Computed values

1. Sr₅Bi₃N [No. 140]: r²SCAN+SOC valence spin splitting 0.00 meV, valence spin splitting coefficient α 0.00 eV Å, conduction spin splitting 0.00 meV, conduction spin splitting coefficient α 0.00 eV Å